First-principles data

Crystal, Symmetry, System, Theory, Remark, Result
RbC2, No. 194, -, r2SCAN+rVV10, -, magnetic moment 0.0 μB/atom
ZrCl2F2, No. 139, -, r2SCAN+rVV10, -, volume 24 Å³/atom
MoP, P-6m2, (10-11) surface, PBE, -, surface energy 1.9 J/m2
Th2H(NH2)N2, Cm, (11-1) surface, r2SCAN+rVV10, perhaps lowered by a distortion, surface energy 0.5 J/m2
Ca2(PO4)I, Pbcm, -, evGW0 from r2SCAN, -, least direct gap by evGW0 7.03 eV
LiLa2Os, No. 225, -, r2SCAN+rVV10, -, formation energy 0.0 eV/atom
CsKWO4, C2/m, -, r²SCAN, -, formation energy -2.4 eV/atom
CsLi3O2, P-3m1, -, r²SCAN, -, computed least direct gap 2.92 eV
Ca3Mg4Si4, No. 139, -, r²SCAN, -, formation energy -0.4 eV/atom
SrMgPd2Ag, Pmmn, no spin, r²SCAN, -, formation energy -0.5 eV/atom
"1.15 µm, 1×10¹⁵ cm⁻³ doped AlGaAs2 layer", -, -, PBEsol, -, energy above the binaries 4.4 meV per atom
Ba2Rh3IrP4, No. 115, -, r²SCAN, -, density 7.52 g/cm³; energy above competing phases 3 meV/atom; cohesive energy 5.18 eV/atom; states at Fermi level 0.57 per eV per atom
(0 0 1)-oriented B19 TiAu surface, No. 51, -, r2SCAN+rVV10, -, work function 4.5 eV
Pt-covered Ir(111) held at 300 °C under 10000 Pa, -, -, VASP (RPBE), counted from water less hydrogen, energy of adsorbed O 1.87 eV
RbAlMo2O8, No. 147, -, r²SCAN, -, hole self-trapping energy 0.46 eV; depth of the self-trapped hole's level 1.29 eV
(0001)-oriented CePdBi surface, No. 194, -, r2SCAN+rVV10, -, work function 2.3 eV
"magnesium-doped GaN with a dopant concentration of 10^18.5 cm⁻³, annealed at 900 °C after growth at 1200 °C, an anion share of 1 and a hydrogen partial pressure of 10^−1 bar", -, -, VASP (PBEsol), "hydrogen from H2 or its compound with the anion, whichever gives it the lower chemical potential", acceptor level 0.218 eV
TmScPt, No. 62, -, r²SCAN, -, volume 22 Å³/atom
"SnS, doped with 10^19.3 cm⁻³ Li, grown at 525 °C with anion share 0.7", -, -, HSE (33% exact exchange) defect energies in mass action, -, log10 of the holes per cm³ 19.35; log10 of the compensating charge per cm³ 14.97; log10 of the solubility per cm³ 19.89; supersaturation -0.198 eV
scheelite-type DyNbO4, -, -, r²SCAN, -, density 7.18 g/cm³; energy above competing phases -115 meV/atom
(10-10)-oriented DyRu3B2 surface, No. 191, -, RPBE, -, barrier to splitting gaseous N2 in RPBE 0.51 eV; barrier to splitting adsorbed N2 in RPBE 1.68 eV; transition-state energy for splitting N2 in RPBE 0.51 eV; adsorption energy of whole N2 in RPBE -1.17 eV; energy of N2's fragments side by side in RPBE -1.03 eV
(1 0 0)-oriented TmNi4In surface, No. 216, -, the study of adsorption in BEEF-vdW (on RPBE's structures), -, spread of the adsorption energy of O over BEEF-vdW's ensemble 0.15 eV
LaCo3, No. 166, -, r²SCAN, -, density 7.41 g/cm³; energy above competing phases 280 meV/atom; cohesive energy 4.28 eV/atom; states at Fermi level 0.82 per eV per atom
alpha-UOF4, -, -, HSE06, -, computed least direct gap 4.76 eV